compound, symmetry, case, functional, remark, result
orthorhombic NiSi (nickel monosilicide), "Pmmn, no. 59", "(001) surface plane, 18.7 Å thick film", DFT (LDA), -, average DOS within approximately ±0.2 eV of the Fermi level 0.357 states/eV per atom
D03 Fe3Co (110) surface, "Fm-3m, no. 225", 4.0 Å thick film, DFT-PBE, -, average DOS within approximately ±0.2 eV of the Fermi level 0.821 states/eV per atom; maximum spin magnetic moment on a single atom 2.733 Bohr magnetons
α-silver(II) fluoride, -, "atomically thin sheet, layer count 2", PBEsol+D3(BJ), -, average DOS within approximately ±0.2 eV of the Fermi level 0.513 states/eV per atom
orthorhombic TiMo (010) surface, "Cmmm, no. 65", 7.0 Å thick film, DFT-r2SCAN, -, average DOS within approximately ±0.2 eV of the Fermi level 1.146 states/eV per atom
FeCl2, P42/mnm, "(100) surface, 8.9 Å film", DFT (LDA), not the ground state, average DOS within approximately ±0.2 eV of the Fermi level 1.092 states/eV per atom; electron spin polarization in an energy window around EF -99.99 %; maximum spin magnetic moment on a single atom 3.541 Bohr magnetons
tetragonal LaCu2Sn2 (100) surface, "P4/nmm, no. 129", 4.5 Å thick film, DFT-PBEsol, doubtful, average DOS within approximately ±0.2 eV of the Fermi level 0.381 states/eV per atom
FeB-type titanium monosilicide (001) surface, "Pnma, no. 62", 7.5 Å thick film, DFT (LDA), -, average DOS within approximately ±0.2 eV of the Fermi level 1.009 states/eV per atom
fluorite-type PtAl2, Fm-3m, "(110) surface, 12.6 Å film", PW91, doubtful, average DOS within approximately ±0.2 eV of the Fermi level 0.393 states/eV per atom
tetragonal PtNiGe (100) surface, "I-4m2, no. 119", 5.8 Å thick film, DFT-PBE, doubtful, average DOS within approximately ±0.2 eV of the Fermi level 0.384 states/eV per atom
trigonal HfTi2N3, "P-3m1, no. 164", -, AM05, -, average DOS within approximately ±0.2 eV of the Fermi level 0.348 states/eV per atom
ZrTiSi2, Pmn21, -, DFT-PBE, -, average DOS within approximately ±0.2 eV of the Fermi level 0.285 states/eV per atom
VSi2 (vanadium disilicide), -, "(0001)-oriented slab, about 11 Å thick, with molybdenum in place of the outermost vanadium", DFT-r2SCAN, doubtful, average DOS within approximately ±0.2 eV of the Fermi level 0.526 states/eV per atom
LiZn, -, "(111)-oriented slab, about 14 Å thick, with cadmium in place of the outermost zinc", DFT-PBEsol, -, average DOS within approximately ±0.2 eV of the Fermi level 0.425 states/eV per atom
β-tin Si, I41/amd, "(001) surface, 4.6 Å film", DFT (LDA), doubtful, average DOS within approximately ±0.2 eV of the Fermi level 0.430 states/eV per atom
rock-salt germanium carbide (001) surface, "Fm-3m, no. 225", 10.8 Å thick film, DFT-PBEsol, -, average DOS within approximately ±0.2 eV of the Fermi level 0.344 states/eV per atom
NbMoN2, P-6m2, -, DFT-r2SCAN, -, average DOS within approximately ±0.2 eV of the Fermi level 0.454 states/eV per atom; avg. Fermi velocity vF 4.789 10⁵ m/s
TaB, -, "(001) film, about 8 Å thick, with W for the outermost Ta", RPBE, -, average DOS within approximately ±0.2 eV of the Fermi level 0.525 states/eV per atom
1T-TiSe2, P-3m1, -, rev-vdW-DF2, -, average DOS within approximately ±0.2 eV of the Fermi level 0.336 states/eV per atom; avg. Fermi velocity vF 3.750 10⁵ m/s
tetragonal TiVO4 (100) surface, "I-4m2, no. 119", 5.7 Å thick film, DFT-PBE, -, average DOS within approximately ±0.2 eV of the Fermi level 0.249 states/eV per atom; electron spin polarization in an energy window around EF 71.91 %; maximum spin magnetic moment on a single atom 0.833 Bohr magnetons
orthorhombic NiCuO4 (110) surface, "Imma, no. 74", 7.9 Å thick film, DFT-PBEsol, -, average DOS within approximately ±0.2 eV of the Fermi level 0.557 states/eV per atom; electron spin polarization in an energy window around EF -8.41 %; maximum spin magnetic moment on a single atom 0.240 Bohr magnetons
trigonal HfZrNbN3 (11-20) surface, "P3m1, no. 156", 9.5 Å thick film, DFT-PBEsol, -, average DOS within approximately ±0.2 eV of the Fermi level 0.430 states/eV per atom
trigonal CuZnO2, "P3m1, no. 156", -, DFT-PBEsol, -, average DOS within approximately ±0.2 eV of the Fermi level 0.659 states/eV per atom; avg. Fermi velocity vF 2.166 10⁵ m/s; Voigt–Reuss–Hill shear modulus 30.65 GPa; VRH-averaged elastic modulus E 85.96 GPa; C11 193.6 GPa; C12 131.6 GPa
tetragonal ordered Sn0.5Ge0.5Sb (110) surface, "I-42d, no. 122", 11.5 Å thick film, DFT-PBEsol, doubtful, average DOS within approximately ±0.2 eV of the Fermi level 0.460 states/eV per atom
rhombohedral AgAl6 (11-20) surface, "R-3, no. 148", 3.8 Å thick film, DFT (LDA), -, average DOS within approximately ±0.2 eV of the Fermi level 0.362 states/eV per atom